Simulation summary

[scalar-relativistic r2SCAN] an isolated pair of neutral Tc and Cd atoms, lowest electronic state found, spin-unrestricted: number of spin-up minus spin-down electrons with the atoms 2.4 Å apart = 5, number of spin-up minus spin-down electrons with the atoms 2.6 Å apart = 5
[r2SCAN+rVV10] isolated Au adatom on H-covered Si(111) (H bound 1:1 to the top-layer Si atoms), including reactive configurations with the surface (remark: this method missed its lab check; it reacts with the surface, and a lower structure may well be missing): adatom adsorption energy vs. free atom, sign chosen so that positive means bound = 1.16 eV
[RPBE on r2SCAN geometries] tungsten vacancy defect in the amorphous phase of WSi₂, site average (remark: not checked against measurements; a learned potential made the glass; sites were chosen for an easy hop of the host's atom): vacancy migration energy by exchange with an adjacent W atom = 2.23 eV
[DFT-r2SCAN] substitutional Sb on Si sites at the (114)[11̄0] symmetric tilt grain boundary of C11b-MoSi₂, preferred segregation site, areal solute density 1/0.81 nm⁻²: d_min(Sb-Mo) at the Sb solute = 2.73 Å, d_min(Sb-Si) at the Sb solute = 2.79 Å, Bader charge on the Sb solute atom = -0.06 e, Voronoi volume of the Sb solute = 17.9 Å³
[a collision-limit estimate on ωB97M-V//PBE0-D3(BJ)] gas-phase reaction AlMe2Cl(NHMe2) → AlMe2Cl + HNMe2 (remark: not checked against measurements): upper limit of log10 k∞ (k∞ in s⁻¹) at 200 °C = 4.1, upper limit of log10 k∞ (k∞ in s⁻¹) at 300 °C = 6.6, upper limit of log10 k∞ (k∞ in s⁻¹) at 400 °C = 8.3
[optB88-vdW//rev-vdW-DF2] the reaction AlH(CH3)2* + IrF6* → AlH(CH3)2F* + IrF5* on Al/Ir-terminated IrAl(110) (remark: this method puts whole depositions too far uphill; a bond is so stretched that an adsorbate may be little more than its pieces; the surface itself rearranges): reaction energy for separately adsorbed reactants and products = -2.92 eV
[harmonic transition-state theory on rev-vdW-DF2] reaction H2* → 2 H* on Mo(110) precovered with 1.1 PhEt per nm², 1.75 nm² cell, PhEt: ethylbenzene (remark: this method missed its lab check on clean surfaces' barriers): log10(k_rev/s⁻¹) at 300 °C, per site at unit coverages = 4.8, log₁₀ of the reaction probability per gas-surface collision at 300 °C, without blocking by the layer = 0.0
[DD-r2SCAN] A-type lanthanum sesquioxide, O vacancy (VO), energetically preferred configuration in each charge state (remark: not checked against measurements): minimum principal component of the elastic dipole tensor for q = 0 (positive = expansive) = 5.1 eV, intermediate principal elastic dipole component, charge 0 (sign convention: positive = expansive) = 5.9 eV, largest principal value of the elastic dipole tensor in charge state 0 (positive for lattice expansion) = 5.9 eV
[ωB97X-D3(BJ)] gaseous AsHI⁻, singlet, anion of: hydridoiodoarsenic: As partial atomic charge (Hirshfeld) = -0.52 e, H partial atomic charge (Hirshfeld) = -0.09 e, I partial atomic charge (Hirshfeld) = -0.39 e
[r2SCAN+rVV10] HfO₂ in the polar orthorhombic Pca2_1 phase, biaxially strained (0%) (111) film, monodomain state, direction 1 the long axis and direction 3 the polar axis, with P measured from fluorite (remark: not checked against measurements): e33 = -1.40 C m⁻², e31 = -1.56 C m⁻², e32 = -1.44 C m⁻², e15 = -0.23 C m⁻², e24 = 0.64 C m⁻²
[B3LYP-D4/C-PCM] aqueous-phase Si–N bond breaking by HF in silicon nitride modeled by the Si(NH₂)F₂-NH₂ cluster, with 3 extra explicit water molecules and 1 M etchant, via an associative route (remark: this method missed its lab check; ωB97M-V's Si-N barriers are far below those from measured etch rates): ΔG at 25 °C from the lower to the upper of the two points defining the ωB97M-V barrier = 52.3 kJ/mol
[r2SCAN+rVV10] HfO₂ in the polar orthorhombic Pca2_1 structure with Y replacing 6.25% and Sc replacing 6.25% of the cations, charge-balanced by vacancies on 3.12% of the O sites, fully relaxed, one Hf₂₈Y₂Sc₂O₆₂ SQS, uniform shift-across (SA) switching path through Pbcm, O passing through the cation planes (remark: not checked against measurements): polarization switching barrier = 167.0 meV per formula unit, energy of the switched state referenced to the as-built state, dopants staying on the same sites = -1.4 meV per formula unit, spontaneous polarization Ps (half the switched charge along c) = 69.7 μC cm⁻²